LAK on r2SCAN geometries gives an O atom (neighbours In at 2.18 Å (which has 5 O), In at 2.20 Å (6 O), In at 2.28 Å (4 O), In at 2.30 Å (6 O); 5.05 Å from the defect) at an O vacancy (charge +1; the missing O was bonded to 2 In and 2 Zn; nearest metals In at 2.0 Å, Zn at 2.2 Å, Zn at 2.6 Å, In at 3.2 Å and In at 3.5 Å) in amorphous InGaZnO_x (In/Ga/Zn molar ratio 4/2/3) (remark: a learned potential made the glass; it may ionize in a larger cell; this form is never the stable one in HSE06) a s-orbital spin population in the atom's PAW sphere of 0.009 electrons and a p spin population ρp inside the atom's PAW sphere of 0.044 electrons.

r2SCAN on r2SCAN+rVV10 geometries gives a surface O atom (bonded to Hf, and to Ta of the adsorbate; accepting an H bond from O; 0.1 Å below the adsorbate-free surface's top heavy atom) beside intact adsorbed TaCl5 on a-HfO₂ functionalized with OH at 6.7 groups/nm² (surface coverage 0.84 nm⁻²) (remark: one small patch, and a learned potential made the glass; a bond of the surface opens) a net Bader charge of the oxygen atom in the ground state of -1.19 e and a QTAIM charge of O in the presence of the core hole, including the hole's charge of -0.75 e.

r2SCAN ΔSCF gives an O atom (of a hydroxyl; neighbours Zn at 1.92 Å (which has 4 O), Zn at 2.05 Å (3 O); H at 0.982 Å; 0.98 Å from the defect) at interstitial H (charge -1; as a hydroxyl; nearest metals Zn at 2.5 Å, Zn at 2.5 Å, Zn at 2.6 Å, Zn at 2.8 Å and Zn at 3.0 Å) in amorphous InGaZnO_x (In/Ga/Zn molar ratio 1/3/6) (remark: a learned potential made the glass; it may ionize in a larger cell; metals trap two of the electrons, and in HSE06 such forms are almost never as stable as charge +1; without the cell's charged background, about 0.2 eV higher per unit of positive charge) an O 1s chemical shift in binding energy, referenced to the average of all O sites in the defect-free film of -0.05 eV.

scalar-relativistic r2SCAN predicts that the isolated neutral Ni–Au diatomic system (lowest state found, impact parameter b = 0, vs. Ecm) (remark: not checked against measurements) has a distance of closest approach r0 at E = 1 eV of 1.813 Å, a distance of closest approach r0 at E = 3 eV of 1.730 Å, a distance of closest approach r0 at E = 10 eV of 1.569 Å, a distance of closest approach r0 at E = 30 eV of 1.362 Å, a distance of closest approach r0 at E = 100 eV of 1.107 Å and a distance of closest approach r0 at E = 300 eV of 0.877 Å.

r2SCAN+rVV10 gives a wurtzite Al₀.₆₇Sc₀.₃₃N(0001) film sandwiched between two Pt(111) electrodes under short-circuit boundary conditions (8 cation planes thick, ordered alloy with zigzag chains of the rarer cation, fcc Pt strained to fit the film, abrupt single-domain model, at the interface that the polarization points toward) (remark: not checked against measurements) an interplanar distance from the film's interfacial cation layer to the nearest electrode plane of 2.41 Å, an intralayer buckling of the electrode's 1st layer of 0.07 Å, a total Bader charge in the interface-side half of the electrode slab of -5.29 e/nm², an avg. Bader charge, outermost film N of -2.18 e and a maximum height of the film's N atoms above its outermost cation plane of -0.46 Å.

harmonic transition-state theory on r2SCAN+rVV10//rev-vdW-DF2 gives the reaction dmap* → CH3N(CH3)CH2C(CH3)O* + H* on Ni/Si-terminated NiSi(111) (dmap: 1-dimethylamino-2-propoxide) (remark: the same calculation in rev-vdW-DF2 missed its lab check on barriers) a log10 of the forward rate constant in s⁻¹ at 200 °C of -0.2, a log10 of the forward rate constant in s⁻¹ at 300 °C of 2.1, a log10 of the forward rate constant in s⁻¹ at 400 °C of 3.7 and a 300 °C reverse rate constant per site at unit coverages, log10(k/s⁻¹) of -2.7.

PBEsol ΔSCF on r2SCAN+rVV10 geometries predicts that a C atom (in C11H13Hf; bonded to 3 H and Hf) of reacted HfCp2Me2 (split into C11H13ClHf (with Cl from the slab, with no bond to the surface) and CH3 (on Si)) on chlorine-passivated Si(100)-2×1 surface with a single Cl on every dimer atom (surface coverage 0.85 nm⁻²) (remark: not checked against measurements; other products may be lower) has a core-level C 1s binding-energy shift (relative to C bonded to 3 H and Hf in gaseous HfCp2Me2) of -0.38 eV.

transition-state theory on rev-vdW-DF2//r2SCAN+rVV10 gives triisobutylaluminium adsorbed on clean (0001) surface of ruthenium (1.57 nm² supercell) (remark: this method missed its lab check on desorption) an Arrhenius activation energy of molecular desorption at 250 °C of 2.70 eV, a decadic logarithm of the molecular desorption rate constant in s⁻¹ at 150 °C of -11.9, a decadic logarithm of the molecular desorption rate constant in s⁻¹ at 250 °C of -5.7, a decadic logarithm of the molecular desorption rate constant in s⁻¹ at 350 °C of -1.6 and a decadic logarithm of the molecular desorption rate constant in s⁻¹ at 450 °C of 1.4.